| crystal | space group | theory | theoretical energy gap [eV] |
|---|---|---|---|
| Mo3VS2Se6 | Pm | r²SCAN+D3(BJ) | 0.00 |
| CCrHfN | P2₁/c, #14 | DFT-r2SCAN | 0.00 |